NiIr3 (Pmmm) was studied in r²SCAN, where its mean atomic volume equals 13.4 Å³ per atom. Within r2SCAN+rVV10, barium tin arsenide (BaSnAs) (P4/nmm, #129) is found to have an ε2 at 3 eV excluding the intraband (Drude) term of 7.1 and an ε2 at 5 eV excluding the intraband (Drude) term of 7.9. Within r²SCAN, the 193Ir Mössbauer spectrum of zinc manganese iridium oxide (ZnMnIrO6) (P-31c, #163) is found to have an Ir isomer shift relative to Ir metal of 0.74 mm/s. K2ScTe3O12 (R-3m) was studied in r²SCAN, where its ρλ along the worst axis equals 115 ×10⁻¹⁶ Ω m² and its degree of transport spin polarisation equals -100 %.